## monoclinic GaIn<sub>4</sub>As<sub>5</sub> (Cm, no. 8), In<sub>As</sub><sup>×</sup> center (site 3 of 5), 30-atom host supercell
r2SCAN meta-GGA results
average outward displacement of the defect's nearest neighbors: 0.107 angstrom
maximum change in position of a host atom: 0.150 angstrom

## orthorhombic Pb<sub>5</sub>Mg<sub>3</sub>S<sub>8</sub> (Amm2, no. 38), V<sub>S</sub><sup>×</sup> center (site 2 of 6), 32-atom host supercell
r2SCAN meta-GGA results
average outward displacement of the defect's nearest neighbors: 0.103 angstrom
maximum change in position of a host atom: 0.465 angstrom

## tetragonal NbScGe (I4/mmm, no. 139), Ge<sub>Sc</sub><sup>×</sup> center, 30-atom host supercell
r2SCAN meta-GGA results
average outward displacement of the defect's nearest neighbors: 0.079 angstrom
maximum change in position of a host atom: 0.149 angstrom

## triclinic V<sub>5</sub>O<sub>12</sub> (P1, no. 1), Vac<sub>V</sub><sup>×</sup> center (site 4 of 5), 34-atom host supercell
HSE06 hybrid DFT results
remark: doubtful: the cell, or its vacuum, may be too small for this result
average outward displacement of the defect's nearest neighbors: 0.344 angstrom
maximum change in position of a host atom: 0.968 angstrom